Simulation summary

At the HISS level, a Sb_2O≡Ga• centre near the interface of Al₂O₃ on Ga-terminated GaSb(001) (0.2 Å into the GaSb from interface 1, the upper cation-terminated (001) face of GaSb against Al2O3, total charge 0, reaction: Ga• + HF → Ga-F + H) (remark: one path at one site in one model; the released atom ends up bonded, not free; an end point may not be fully relaxed; the products have a lower arrangement; not checked against measurements) shows a formation energy of the final state from the neutral dangling bond and gas-phase HF of -0.44 eV.
According to HSE06, a threefold-coordinated Ga atom with one dangling bond and three N neighbours, near the interface between SiO₂ and the polar faces of Al₀.₂₅Ga₀.₇₅N (0.6 Å into the Al0.25Ga0.75N from interface 1, the metal face, (0001), of Al0.25Ga0.75N against SiO2, total charge 0, reaction: among the atoms of Ga• + HF, a step that breaks F-H and forms Al-F and O-H) (remark: one path at one site in one model; an end point may not be fully relaxed; the path dips below its end; not checked against measurements) has a formation energy of the final state from the neutral dangling bond and gas-phase HF of -1.46 eV.